DFT results

With DFT (r2SCAN), we obtain for SrBePaN3 [P21/m] a distance to the next valence band of 0.00 eV.
Calculations on La₂NiPt₄Si₃ [P4̄m2] with DFT (r2SCAN) yield a volume of 18.1 Å³ per atom.
Calculations on Pd₆In₂P [P6̄2m] with DFT (r2SCAN) yield a field gradient Vzz (In) of 9.18 ×10²¹ V/m², a field gradient's asymmetry (In) of 0.00, a quadrupole coupling size (In) of 171 MHz, a highest NQR line (In) of 28.6 MHz, a field gradient Vzz (P) of -0.28 ×10²¹ V/m² and a field gradient's asymmetry (P) of 0.00.
Calculations on pyrite-type CuS₂ with r2SCAN+rVV10 yield a unscreened plasma energy of free electrons of 4.42 eV, a lowest plasmon of 1.90 eV, a width of clear window above plasmon of 0.00 eV, a sunlight absorbed by an opaque piece of 53 %, a daylight through a 10 nm film of 85 % and a mean interband ε2 from 800 to 2500 nm of 8.8.
With DFT (r2SCAN), we obtain for La₂Pt₂O₇ [Fd3̄m] an electron density of states mass of 1.9 m_e, an effective density of conduction states at 300 K of 6.5e+19 per cm³, a distance to the next conduction band of 0.00 eV, a hole mass of 2.1 m_e, a hole density of states mass of 6.8 m_e and an effective density of valence states at 300 K of 4.5e+20 per cm³.
Calculations on Ca₂Pt₈P [Amm2] with DFT (r2SCAN) yield an electrons per atom (filled shells, Pt 5d) of 9.0, a band centre from the Fermi level (filled shells, Pt 5d) of -3.31 eV, an electrons per atom (filled shells, P 3p) of 3.5 and a band centre from the Fermi level (filled shells, P 3p) of -5.65 eV.
Calculations on Ac₂Mn₂S₅ [C2/m] with r2SCAN shifted to the HSE06 gap yield a calculated onset above band gap of 0.45 eV, an onset of direct absorption at 10 per μm of 3.30 eV, a direct absorption at 589 nm of 0.00 per μm and an efficiency of an ideal solar cell 0.5 μm thick by direct absorption of 11.7 %.
Calculations on YNi3Al2 [P6/mmm] with DFT (r2SCAN) yield a colour CIELAB (L*) of 73, a colour CIELAB (a*) of 10, a colour CIELAB (b*) of 3 and a colour CIELAB (C*) of 10.
With DFT (r2SCAN), we obtain for Mo₂IrB₂ [Pnnm] a shear modulus of 156 GPa, a Young's modulus of 403 GPa, a Poisson ratio of 0.29, a density of 12 g/cm³, a hydrostatic bulk modulus of 326 GPa and a universal anisotropy index of 0.41.
Calculations on SrMg2GeSi [I4mm] with DFT (r2SCAN) yield a quadrupole coupling size (Mg) of 1.54 MHz, a highest NQR line (Mg) of 0.416 MHz, a field gradient Vzz (Ge) of 9.74 ×10²¹ V/m², a field gradient's asymmetry (Ge) of 0.00, a quadrupole coupling size (Ge) of 46.2 MHz and a highest NQR line (Ge) of 7.69 MHz.
Calculations on La4N2Se3 [C2/c] with r2SCAN+rVV10 yield a distance to the next valence band of 0.01 eV.
Calculations on Sc5AuGa4 [P4/mmm] with DFT (r2SCAN) yield a nearest neighbours (Sc–Ga) of 2.89 Å and a nearest neighbours (Sc–Au) of 2.92 Å.